Calculated properties

When a Zn atom (bonded to 4 O; 3.81 Å from the defect) at an O vacancy (charge 0; the missing O was bonded to 1 In, 1 Ga and 2 Zn; nearest metals Zn at 1.4 Å, Zn at 1.7 Å, In at 2.3 Å, Ga at 2.7 Å and Ga at 3.1 Å) in melt-quenched amorphous InGaZnO4 (quench rate 3 K/ps) is calculated with r²SCAN (remark: not checked against measurements; a learned potential made the glass; includes a lasting rearrangement of the glass; with the core hole its sign may differ), the Zn 1s binding energy shift in the initial-state approximation, relative to the Zn mean in the pristine film is 0.06 eV and the initial-state chemical shift of the Zn 1s XPS binding energy from the same atom's defect-free value is 0.00 eV.